DFT results

formula & system & functional & remark & result \\
\hline
OH-terminated amorphous HfO$_{2}$ (6.7 OH nm⁻²) & reaction [C6H6N]* + Hf(OiPr)4 → OiPr* + [C6H6N]Hf(OiPr)3 (Hf(OiPr)4 = tetraisopropoxohafnium) at a full inhibitor layer of aniline (bound by aniline + OH* → C6H6N* + H2O; 4.2 per nm²), less one molecule per cell,, surface cell area 1.19 nm², p = 10 Pa & transition-state theory on r²SCAN+rVV10 & not checked against measurements; in the adsorbed product the ligand only bridges to the surface; one patch of a glass that a learned potential made; the separated products may be too high; with estimated vibrations & Arrhenius activation energy of desorption of the gaseous product (250 °C) 1.08 eV; log10 of the prefactor of desorption of the gaseous product in s⁻¹ (250 °C) 22.0; log10 of the rate constant of desorption of the gaseous product in s⁻¹ (250 °C) 11.6 \\
TiN (100), bare & reaction Ru(EtCp)2 → C14H17Ru* + H* (by C-H scission, on the surface's metal atoms; Ru(EtCp)2 = bis(ethylcyclopentadienyl)ruthenium) at a full inhibitor layer of diethyl disulfide (bound by Et2S2 → 2 C2H5S*; 2.8 per nm²), surface cell area 1.78 nm², p = 10 Pa & transition-state theory on optB88-vdW//r²SCAN+rVV10 & not checked against measurements; from a constrained structure, not a true saddle; its electronic state is in doubt; with estimated vibrations & Arrhenius activation energy of the reaction from the adsorbed state (250 °C) 2.75 eV; log10 of the rate constant of the reaction from the adsorbed state in s⁻¹ (250 °C) -13.0; log10 of the reaction probability per collision (250 °C) -24.3 \\
bare Ru(0001) & (cyclopentadienyl)tris(dimethylamido)hafnium adsorbed on a full inhibitor layer of 1-octanethiol (bound by OctSH → C8H17S* + ½ H2; 5.7 per nm²), 1.57 nm² cell, gas at 10 Pa & transition-state theory on optB88-vdW//r²SCAN+rVV10 & not checked against measurements; with estimated vibrations & log10 of the equilibrium fractional coverage by the intact molecule, ignoring reactions (250 °C) -9.2 \\
a-Si$_{3}$N$_{4}$ with 4.3 NH$_{2}$/nm² and 4.3 NH/nm² & reaction N-H* + Cu(dmap)2 → N-Cu(dmap)* + Hdmap (Cu(dmap)2 = bis(1-dimethylamino-2-propoxo)copper), A = 2.33 nm² per cell & rev-vdW-DF2//r²SCAN+rVV10 & r2SCAN+rVV10 missed its lab check on barriers; its edge-sharing tetrahedra may be unusually reactive; one patch of a glass that a learned potential made; the slab has a lower form & activation barrier (from the adsorbed state) 0.77 eV; transition-state energy (relative to the separated reactants) -0.39 eV \\
clean W(110) & reaction Mo(C6H6)2 → C12H11Mo* + H* (by C-H scission) at a full inhibitor layer of acetylacetone (enol) (bound by Hacac → C5H7O2* + ½ H2; 2.7 per nm²), surface cell area 1.48 nm², p = 10 Pa & transition-state theory on rev-vdW-DF2//r²SCAN+rVV10 & not checked against measurements; a structure isn't fully relaxed; an unconfirmed saddle; assumes that the H is carried off; the top may be a constrained point on the way into the layer; with estimated vibrations & log10 of the net rate per site in s⁻¹, ignoring competing reactions (150 °C) -29.3; log10 of the net rate per site in s⁻¹, ignoring competing reactions (250 °C) -23.9; log10 of the net rate per site in s⁻¹, ignoring competing reactions (350 °C) -20.1 \\
model SiOCH: methylated a-SiO$_{2}$, 2.8 Si-CH$_{3}$ nm⁻², 1.4 OH nm⁻² & bis(hexafluoroacetylacetonato)copper adsorbed on a full inhibitor layer of (dimethylamino)trimethylsilane (bound by SiMe3(NMe2) + H* → SiC3H9* + C2H7N; 0.7 per nm²), A = 1.45 nm² per cell & transition-state theory on rev-vdW-DF2//r²SCAN+rVV10 & not checked against measurements; crowded by its periodic images; one patch of a glass that a learned potential made; the slab may have a lower form; with estimated vibrations & Arrhenius activation energy of molecular desorption (250 °C) 0.66 eV; log10 of the rate constant of molecular desorption in s⁻¹ (150 °C) 10.7; log10 of the rate constant of molecular desorption in s⁻¹ (250 °C) 12.2 \\
bare Cu(111) & reaction C2H5S* → C2H5* + S* at a full inhibitor layer of diethyl disulfide (bound by Et2S2 → 2 C2H5S*; 2.7 per nm²), 1.48 nm² cell & transition-state theory on rev-vdW-DF2//r²SCAN+rVV10 & r2SCAN+rVV10 missed its lab check on layers' densities and losses; the product can fall back, so it assumes a further step that takes 1 s; the products may lie far above their lowest places; with estimated vibrations & log10 of the net rate per site in s⁻¹, ignoring competing reactions (150 °C) -4.4; log10 of the net rate per site in s⁻¹, ignoring competing reactions (250 °C) -3.6; log10 of the net rate per site in s⁻¹, ignoring competing reactions (350 °C) -3.1; log10 of the net rate per site in s⁻¹, ignoring competing reactions (450 °C) -2.7 \\
OH-terminated amorphous Al$_{2}$O$_{3}$ (7.2 OH nm⁻²) & reaction O-H* + ZnEt2 → O-ZnEt* + C2H6 (ZnEt2 = diethylzinc) at a full inhibitor layer of aniline (bound by aniline + OH* → C6H6N* + H2O; 4.5 per nm²), less one molecule per cell,, surface cell area 1.11 nm², p = 10 Pa & transition-state theory on HSE06-D3(BJ)//r²SCAN+rVV10 & not checked against measurements; crowded by its periodic images; one patch of a glass that a learned potential made; the slab has a lower form; with estimated vibrations & log10 of the net rate per site in s⁻¹, ignoring competing reactions (150 °C) -5.2; log10 of the net rate per site in s⁻¹, ignoring competing reactions (250 °C) -4.6; log10 of the net rate per site in s⁻¹, ignoring competing reactions (350 °C) -4.2 \\
(NH$_{2}$ + H)/Si(100)-(2×1) (1 NH$_{2}$ and 1 H per dimer, all NH$_{2}$ on the same side of the row) & MoO2Cl2 adsorbed on a full inhibitor layer of butanethiol (bound by BuSH + NH2* → C4H9S* + NH3; 3.4 per nm²), less one molecule per cell,, A = 1.18 nm² per cell & optB88-vdW//r²SCAN+rVV10 & not checked against measurements & molecular adsorption energy (negative if bound) -1.26 eV \\
2×1 reconstruction of the Si$_{0.5}$Ge$_{0.5}$ (100) surface terminated with one hydrogen per dimerized atom & reaction Si-H* + Si3H8 → Si-SiH(SiH3)2* + H2, A = 1.22 nm² per cell & r²SCAN+rVV10 & this method missed its lab check on barriers; one random arrangement of the alloy & activation barrier (from the adsorbed state) 2.18 eV; transition-state energy (relative to the separated reactants) 1.73 eV \\
Ru(0001) surface covered by disordered RuO$_{2}$ with 3.8 OH/nm² (Ru native-oxide model) & bis(ethylcyclopentadienyl)ruthenium adsorbed on a full inhibitor layer of pyridine (bound by pyridine → pyridine*; 1.9 per nm²), less one molecule per cell,, surface cell area 1.57 nm², p = 10 Pa & transition-state theory on r²SCAN+rVV10 & not checked against measurements; one patch of a glass that a learned potential made; with estimated vibrations & log10 of the equilibrium fractional coverage by the intact molecule, ignoring reactions (250 °C) -1.5 \\
clean Mo(110) & reaction Mo(MeCp)(CO)2(NO) → O* + C8H7MoNO2* (Mo(MeCp)(CO)2(NO) = dicarbonyl(methylcyclopentadienyl)(nitrosyl)molybdenum) at a full inhibitor layer of aniline (bound by aniline → C6H6N* + ½ H2; 2.6 per nm²), A = 1.54 nm² per cell & r²SCAN+rVV10 & not checked against measurements; other bonds change too; the inhibitors move aside, over an unknown barrier & transition-state energy (relative to the separated reactants) -0.42 eV; activation barrier (from the adsorbed state) 0.33 eV; shift of the transition-state energy by the inhibitor (inhibited less uninhibited surface, each at its best site) 6.36 eV \\
GaN(0001) with 0.75 ML OH + 0.25 ML H$_{2}$O on the surface Ga atoms & reaction O-H* + RuO4 → O-RuO3(OH)*, surface cell area 1.05 nm², p = 10 Pa & transition-state theory on optB88-vdW//r²SCAN+rVV10 & r2SCAN+rVV10 missed its lab check on sticking probabilities; a higher saddle may lie on the way; a lower path may exist; other bonds change too; the polar slab has an unscreened field; the product can fall back, so it assumes a further step that takes 1 s; the slab has a lower form & log10 of the net rate per site in s⁻¹, ignoring competing reactions (150 °C) -17.4; log10 of the net rate per site in s⁻¹, ignoring competing reactions (250 °C) -16.6; log10 of the net rate per site in s⁻¹, ignoring competing reactions (350 °C) -16.0; log10 of the net rate per site in s⁻¹, ignoring competing reactions (450 °C) -15.6 \\
clean Co(0001) & reaction Ru(acac)2(CO)2 → C12H13O6Ru* + H* (by C-H scission; Ru(acac)2(CO)2 = bis(acetylacetonato)dicarbonylruthenium), surface cell area 1.47 nm², p = 10 Pa & transition-state theory on rev-vdW-DF2//r²SCAN+rVV10 & this method missed its lab check on sticking probabilities; a higher saddle may lie on the way; an unconfirmed saddle; crowded by its periodic images; from a constrained structure, not a true saddle; the adsorbed molecule has a nearly broken bond & log10 of the net rate per site in s⁻¹, ignoring competing reactions (150 °C) 4.1; log10 of the net rate per site in s⁻¹, ignoring competing reactions (250 °C) 4.1; log10 of the net rate per site in s⁻¹, ignoring competing reactions (350 °C) 4.0; log10 of the net rate per site in s⁻¹, ignoring competing reactions (450 °C) 4.0 \\